bond scission in Mo(OH)N* to give MoN* and OH* on a β-Mo$_{2}$N(001) slab terminated by Mo and N atoms / harmonic transition-state theory on rev-vdW-DF2 (remark: this method missed its lab check on barriers) / log10 of the forward rate constant in s⁻¹ (200 °C): -1.2 / log10 of the forward rate constant in s⁻¹ (300 °C): 1.2 / log10 of the forward rate constant in s⁻¹ (400 °C): 2.9 / log10 of the backward rate constant in s⁻¹ (300 °C, per site at unit coverages): 9.7
oxygen vacancy in low-density amorphous InGaZnO$_{4}$ (4.75 g/cm³), 168-atom sample no. 2 / DD-PBE0 (remark: a learned potential made the glass; not checked against measurements) / transition level below conduction band (+2/0, between each charge's most stable site): 0.77 eV
isolated neutral In–I atom pair, lowest electronic state found, relative to the separate atoms / scalar-relativistic MP2 (remark: not checked against measurements) / interaction energy (0.8 Å apart): 746.7 eV / interaction energy (0.9 Å apart): 475.9 eV / interaction energy (1 Å apart): 301.2 eV / interaction energy (1.1 Å apart): 191.8 eV / interaction energy (1.2 Å apart): 123.8 eV / interaction energy (1.3 Å apart): 81.05 eV
4H-SiC (P63mc), interstitial Ag, net spin 1 μB at charge 0 and 0 μB at charge -1, in a metastable form at charge 0 / HISS (remark: one charge is never the lowest (negative U); such barriers missed their lab check, and real ones can be far lower) / classical capture barrier from the configuration-coordinate curves (electron capture at charge 0): 0.47 eV / Marcus capture barrier (electron capture at charge 0): 0.31 eV / Marcus capture barrier (hole capture at charge -1): 2.05 eV
anatase TiO2 with 2 W for Ti and 1 Ti vacancy in 8 formula units, lowest arrangement found, stress-free, space group P2, the ideal anatase cell's axes a ≤ b / DFT-PBEsol (remark: the same calculation in r2SCAN+rVV10 missed its lab check; the cell is polar, so this may be a frozen ferroelectric's response) / soft-mode frequency along a: 93 cm-1 / soft-mode frequency along b: 93 cm-1 / soft-mode frequency along c: 270 cm-1 / soft-mode share of the ionic permittivity along a: 0.11 / soft-mode share of the ionic permittivity along b: 0.11 / soft-mode share of the ionic permittivity along c: 0.11
low quartz (silicon dioxide), Si$_\text{i}$ center, charge +4, atom: Si with 4 O at 1.56 to 1.75 Å and 1 Si at 2.62 Å, part of the defect / r2SCAN ΔSCF (remark: such values missed their lab check; an unsure alignment; the frozen core may make Si's shifts 10 to 20% too large) / core-level Si 2p binding-energy shift (relative to the perfect crystal): 4.65 eV / initial-state part of the Si 2p shift (relative to the perfect crystal): 4.77 eV
Si3Ge (P-4m2) with Ga on 2.08% of the Ge sites (2.5×10²⁰ cm⁻³), ordered alloy, periodic array of neutral dopants, at the undoped r2SCAN lattice, no spin-orbit coupling / TASK on r2SCAN geometries (remark: not checked against measurements) / theoretical band gap of the undoped host: 0.756 eV
stepped Si(001)-(2×1) with rebonded SB steps, H-terminated except at the reaction site, reaction AsH3(g) → AsH2* + H* (dissociative adsorption) at the two atoms of the upper terrace's last dimer (bare Si and bare Si), 4.73 nm² cell / transition-state theory on rev-vdW-DF2//r2SCAN+rVV10 (remark: r2SCAN+rVV10 missed its lab check on barriers) / log10 of the rate of crossing the barrier in s⁻¹ (from the gas at 1 Torr, per free site, 400 °C): 3.1 / log10 of the rate of crossing the barrier in s⁻¹ (from the gas at 1 Torr, per free site, 600 °C): 3.0 / log10 of the rate of crossing the barrier in s⁻¹ (from the gas at 1 Torr, per free site, 800 °C): 2.9 / log10 of the rate of crossing the barrier in s⁻¹ (from the gas at 1 Torr, per free site, 1000 °C): 2.9 / log10 of the rate constant of crossing the barrier in s⁻¹ (from the adsorbed state, 400 °C): 9.9 / log10 of the rate constant of crossing the barrier in s⁻¹ (from the adsorbed state, 600 °C): 10.5
AlN(0001) with θ(NH$_{2}$) = 0.75 and θ(NH$_{3}$) = 0.25 per top-layer Al atom, dimethylbis(methylcyclopentadienyl)hafnium adsorbed, 1.00 nm² cell / transition-state theory on ωB97M-V//r2SCAN+rVV10 (remark: not checked against measurements; the polar slab has an unscreened field) / Arrhenius activation energy of molecular desorption (250 °C): 0.73 eV / log10 of the rate constant of molecular desorption in s⁻¹ (150 °C): 8.8 / log10 of the rate constant of molecular desorption in s⁻¹ (250 °C): 10.4 / log10 of the rate constant of molecular desorption in s⁻¹ (350 °C): 11.6 / log10 of the rate constant of molecular desorption in s⁻¹ (450 °C): 12.3
molybdenum (110) surface with an ordered (2×1) oxygen adlayer in three-fold hollows at half-monolayer coverage, reaction HfCl4 → HfCl3* + Cl*, 1.12 nm² cell / optB88-vdW//r2SCAN+rVV10 (remark: not checked against measurements) / reaction energy (from the separated reactants to the adsorbed products): -2.35 eV
clean monoclinic HfO$_{2}$($\bar{1}$11) surface, N atom (bonded to 2 C and Hf, and to Hf of the surface; N-C 1.46 to 1.48 Å, N-Hf 2.34 Å, N-surface Hf 2.38 Å) of intact adsorbed HfCp(NMe2)3, coverage 0.76 per nm² / r2SCAN+rVV10 / height above the adsorbate-free surface's top heavy atom: 1.1 Å
gaseous RhH(C2H4)2(acac)(OH), acac: acetylacetonate / ωB97X-D3(BJ) / dipole moment: 3.83 D
bare CoSi2(111), ending in a Si-Co-Si trilayer, C atom (in C4H12NSi; bonded to 2 H, N and C; one of 2 alike) of reacted SiH3(NEt2) (split into C4H12NSi (on Co and Si) and H (on Co and Si)), coverage 0.91 per nm² / r2SCAN ΔSCF on r2SCAN+rVV10 geometries (remark: not checked against measurements; other products may be lower) / core-level C 1s binding-energy shift (relative to C bonded to 2 H, N and C in gaseous SiH3(NEt2), after adding the adsorbate-free surface's work function): -0.53 eV / initial-state part of the C 1s shift (relative to C bonded to 2 H, N and C in gaseous SiH3(NEt2), after adding the adsorbate-free surface's work function): 1.49 eV / final-state (screening) part of the C 1s shift (relative to C bonded to 2 H, N and C in gaseous SiH3(NEt2), after adding the adsorbate-free surface's work function): -2.02 eV
reaction CO* → C* + O* on Si-terminated MnP-type RhSi(011) (axes b < a < c) / RPBE//rev-vdW-DF2 (remark: a much lower path may exist) / activation barrier from the adsorbed reactant: 2.48 eV / energy of the transition state relative to the gas-phase reactant: 1.67 eV
Ag(111) with 0.9 Br per nm² on its terrace, etch step *Ag + *Br → AgBr(g) (the Ag is an adatom, and takes Br from the terrace), 1.15 nm² cell / RPBE//r2SCAN+rVV10 (remark: not checked against measurements; the saddle may be that of another motion) / activation barrier: 0.04 eV / reverse barrier (from the adsorbed products): 0.04 eV / overall barrier (largest rise from any state to a later one, desorption included): 1.11 eV
t-zirconium oxide, Ag$_\text{Zr}$ center / DD-RSH-CAM (remark: less sure for a partly filled d or f shell; a charge may not be stable) / transition level above valence band (0/-1): 1.85 eV / transition level below conduction band (0/-1): 4.81 eV / transition level above valence band (-1/-2): 2.03 eV / transition level below conduction band (-1/-2): 4.63 eV